| Compound | Symmetry | System | Theory | Remark | Result |
|---|---|---|---|---|---|
| OsSi | Pm-3m | interstitial Os | RPBE | the same calculation in r2SCAN missed its lab check on diffusion in compounds; a lower path may exist | migration barrier 0.67 eV; activation energy of diffusion, formation plus migration (stoichiometric crystal at 300 °C) 8.54 eV |
| Ga(C2H4)(C2H5)2 + H2 abstraction channel of the gas-phase H + Ga(C2H5)3 reaction | - | - | transition-state theory with Eckart tunneling on ωB97M-V//ωB97X-D3(BJ) | - | log10 of the reaction probability per collision (100 °C, high-pressure limit) -5.5; log10 of the reaction probability per collision (200 °C, high-pressure limit) -4.8; log10 of the reaction probability per collision (300 °C, high-pressure limit) -4.4; log10 of the reaction probability per collision (400 °C, high-pressure limit) -4.1 |